Computed values

1. bare Ru(0001) slab, reaction C2H5O* + H2 → EtOH + H* at a full inhibitor layer of ethanol (bound by EtOH → C2H5O* + ½ H2; 5.7 per nm²), slab cell with a surface area of 1.57 nm²: optB88-vdW//r2SCAN+rVV10 (remark: r2SCAN+rVV10 missed its lab check on layers' densities and losses) ΔE, separated reactants → adsorbed products -0.53 eV, overall energy change of reaction from isolated reactants to isolated products 0.16 eV, by-product desorption energy 0.69 eV
2. amorphous Si<sub>3</sub>N<sub>4</sub> with surface densities of 4.3 NH<sub>2</sub> and 4.3 NH per nm², reaction N-[C4H8O]* + HfI4 → N-HfI3* + [C4H8O]I* at a full inhibitor layer of butanal (bound by butanal → C4H8O*; 0.9 per nm²), slab cell with a surface area of 1.16 nm²: HSE06-D3(BJ)//r2SCAN+rVV10 (remark: not checked against measurements; its edge-sharing tetrahedra may be unusually reactive; one patch of a glass that a learned potential made; the slab has a lower form) ΔE, separated reactants → adsorbed products -2.08 eV
3. the reaction CH* → C* + H* on Al-terminated RuAl(100): optB88-vdW//rev-vdW-DF2 (remark: not checked against measurements) ΔE of reaction with adsorbates at infinite separation 0.42 eV
4. ring opening of adsorbed cyclo[CCHCHCHCH] to adsorbed CHCHCHCCH on Si-terminated NiSi<sub>2</sub>(111): RPBE//rev-vdW-DF2 (remark: not checked against measurements) ΔE of reaction with adsorbates at infinite separation 0.85 eV